At the DFT-PBEsol level, the (11-20) surface plane of NbTaC2 [P-6m2] (5.5 Å film) shows a surface energy of 2.32 J/m2.
At the DFT-PBEsol level, a neutral Ge interstitial in GeSiCSn [R3m] (28-atom cell) shows a density of states within about 0.4 eV of the Fermi level of 0.126 states/eV per atom.
At the DFT-PBE level, CrAgCs2Cl6 [P-3m1] shows a lattice constant a of 7.378 Å and a lattice constant c of 6.642 Å.
At the DFT-PBEsol level, the neutral point defect V_Pt in platinum ditelluride (PtTe2) [P-3m1] (27-atom cell) shows a mean outward shift of the defect site's first shell of neighbours of 0.119 Å and a largest shift of a host atom of 0.119 Å.
According to PBE+D3, InGaS3 [R3c] has a volume of 20.4 Å³/atom.
At the DFT-PBEsol level, the (110) surface plane of CsCl-type ZnTi (10.9 Å film) shows a mean distance to the nearest neighbour of 2.683 Å, a distance between the film's outermost nuclei of 8.800 Å and a shortest distance between two atoms of 2.683 Å.
At the DFT-PBEsol level, an atomically thin sheet of TiHf2S6 [C2/m] (2 layers) shows an electron affinity of 5.77 eV.
According to DFT-PBEsol, the (010) surface plane of C54-titanium disilicide (4.1 Å film) has a density of states within about 0.2 eV of the Fermi level of 0.739 states/eV per atom.
At the DFT-PBEsol level, L11 NiCu [R-3m] shows an energy of formation of 0.01 eV/atom.
According to MACE-MPA-0 (machine-learned potential), the neutral point defect V_S in Mo2STe3 [P3m1] (24-atom cell, from the pure elements) (remark: doubtful: it includes the strain energy of another functional's geometry) has a defect formation energy of 2.86 eV.
At the HSE06@PBE level, a neutral potassium-on-rubidium antisite defect (site 1 of 2) in rubidium potassium gold oxide Rb3K3Au2O2 [P-4m2, tetragonal] (30 atoms per supercell) shows a calculated widest gap near the Fermi level of 1.531 eV and a calculated gap between filled and empty levels of 1.531 eV.
According to DFT-r2SCAN, the (10-10) surface plane of CoCdO2 [R-3m] (5.3 Å film) has a net moment of 0.70 μB/atom.
At the DFT (LDA) level, the point defect Bi_Sn in SnAg3 [P-6m2] (25% Bi) shows a density of states within about 0.4 eV of the Fermi level of 0.307 states/eV per atom.
According to DFT-r2SCAN, MoWN2 [P6_3/mmc] has a density of states within about 0.4 eV of the Fermi level of 0.346 states/eV per atom.
According to DFT-r2SCAN, the point defect Cu_Zn (site 1 of 5) in Zn5CdO6 [P3m1] (1 in 15) (remark: doubtful: it includes the strain energy of another functional's geometry) has a substitution energy of 2.68 eV.
According to DFT-r2SCAN, a sheet of Sn4TeS3Se4 [P3m1] (1 layer) has a mean electron mass of 0.32 m_e.